Simulation summary

In3ScO6 (space group R3)
functional: DFT (PBEsol)
remark: doubtful: it includes the strain energy of another functional's geometry
ΔE_f: -2.10 eV per atom

Na2NiTiO4 (space group P2/m)
functional: DFT (PBE)
unit-cell edge length a: 5.233 angstrom
b-axis lattice constant: 3.041 angstrom
cell parameter along the c axis: 5.677 angstrom
D_calc: 4.191 g cm⁻³
⟨d_NN⟩: 2.096 angstrom
β (conventional cell): 108.3 deg
measured: Na2NiTiO4 (NaFeO2 type, R-3m): density = 4.29 g/cm³ (X-ray density)